DFT results

## TiGeSi (space group Fdd2), +1.6% biaxial strain in the (001) plane, other dimensions held
DFT-PBEsol results
DOS within ~0.2 eV of E_F: 0.377 states/eV per atom
strain energy E_s: 8.541 meV atom⁻¹
mean in-plane stress (negative in compression): 6.184 GPa

## Rb2AuGaBr6 (space group Fm-3m, no. 225)
DFT-PBEsol results
DOS within ~0.2 eV of E_F: 0.174 states/eV per atom